Al(N(CH3)2)(hfac) adsorbed on Al-terminated θ-CuAl2(001) (hfac: hexafluoroacetylacetonate) was studied in rev-vdW-DF2, where its d_min(Al_ads-Al_surf) equals 2.56 Å, its d_min(N–Al), adsorbate N to surface Al equals 2.04 Å, its d_min(O–Al), adsorbate O to surface Al equals 1.92 Å, its d_min(C–Al), adsorbate C to surface Al equals 2.17 Å, its length of the Al–N bond in the adsorbed state equals 1.93 Å and its length of the C–N bond in the adsorbed state equals 1.49 Å. atomic Al adsorbed on Al/Sc-terminated Al3Sc(111) precovered with 9.5 C per nm² (1.16 nm² cell) was studied in rev-vdW-DF2 (remark: the surface itself rearranges; the layer rearranges into a lower form than its reference; may include a further rebuilding of the surface), where its d_min(Al_ads-Al_surf) equals 2.59 Å and its d_min(Al–Sc), adsorbate Al to surface Sc equals 3.43 Å.